compound & symmetry & case & method & minimum Ag–N interatomic distance in charge state +1 [Å] & distance of the Ag atom from the lattice site, charge +1 [Å] & minimum Ag–N interatomic distance in charge state 0 [Å] & distance of the Ag atom from the lattice site, charge 0 [Å] & minimum Ag–N interatomic distance in charge state -1 [Å] & distance of the Ag atom from the lattice site, charge -1 [Å] \\
\hline
Al$_{7}$BN$_{8}$ & #8 & Ag$_\text{B}$ center, ordered alloy & HSE06 hybrid DFT & 2.14 & 0.11 & 2.16 & 0.20 & 2.16 & 0.14 \\